First-principles data

compound  theory  remark  result
a-W₅₃Ir₃₀B₁₀N₇  DFT (r2SCAN)  a learned potential made the glass  mass density ρm 18.28 g cm⁻³; mean coordination number (MCN) 11.3; mean bond length 2.711 Å; formation energy relative to the pure elements 0.0535 eV atom⁻¹
a-B₀.₅Si₀.₅O₁.₃₈N₀.₂₄  r2SCAN with HSE06's shift  a learned potential made the glass  calculated Tauc band gap 5.91 eV; index of refraction at 633 nm 1.563
amorphous B60H40 at 1.435 g/cm³  r2SCAN with HSE06's shift  a learned potential made the glass; this method failed a lab check: refractive index  index of refraction at 633 nm 2.231
a-ZnO-Al₂O₃-Ga₂O₃ (molar ratio 68.4:23.7:7.9)  DFT (r2SCAN)  a learned potential made the glass  static dielectric constant 10.6
a-SiO₂-In₂O₃-ZnO-WO₃ (molar ratio 34.3:14.3:28.6:22.9)  r2SCAN+rVV10  a learned potential made the glass  mass density ρm 5.185 g cm⁻³; Young's modulus 76.8 GPa; cation coordination number (mean) 4.69; mean bond length 1.910 Å; formation energy relative to the pure elements -2.24 eV atom⁻¹
a-ZnO-GeO₂-WO₃-Ga₂O₃ (molar ratio 41.7:29.9:21.4:7)  DFT (r2SCAN)  a learned potential made the glass  static dielectric constant 10.8
amorphous Nb50La35Hf15 oxide  DFT (r2SCAN)  a learned potential made the glass  static dielectric constant 24.4
amorphous C52Si24N14B10 at 2.998 g/cm³  DFT (r2SCAN)  a learned potential made the glass  static dielectric constant 14.8
a-N₄₂Si₅₈ (2.828 g/cm3)  r2SCAN+rVV10  a learned potential made the glass  Young's modulus 201 GPa; mean coordination number (MCN) 3.59; mean bond length 1.924 Å; formation energy relative to the pure elements -0.650 eV atom⁻¹; p 0.84 GPa
a-SiO₂-Al₂O₃ (molar ratio 71:29)  r2SCAN+rVV10  a learned potential made the glass  mass density ρm 2.572 g cm⁻³; Young's modulus 87.5 GPa; cation coordination number (mean) 4.16; mean bond length 1.701 Å; formation energy relative to the pure elements -3.03 eV atom⁻¹
a-In₀.₆₂Ga₀.₃₈O₁.₅  r2SCAN+rVV10  a learned potential made the glass  mass density ρm 6.366 g cm⁻³; Young's modulus 112 GPa; cation coordination number (mean) 5.24; mean bond length 2.072 Å; formation energy relative to the pure elements -1.87 eV atom⁻¹
amorphous Zn42Ge30Si20In8 oxide  r2SCAN+rVV10  a learned potential made the glass  mass density ρm 4.514 g cm⁻³; Young's modulus 74.7 GPa; cation coordination number (mean) 4.35; mean bond length 1.879 Å; formation energy relative to the pure elements -1.97 eV atom⁻¹